Computed values

Pd5Sn (R32), neutral Sn-on-Pd antisite (next to 10 Pd and 2 Sn), 24-atom cell, Sn-rich; PBEsol; E_form -1.3 eV
ordered Mg0.5Hg0.5S (I-42d, tetragonal), S_i (q = 0) defect, 40-atom cell, from the pure elements; HSE06 (remark: doubtful: it includes the strain energy of another functional's geometry); E_form 1.3 eV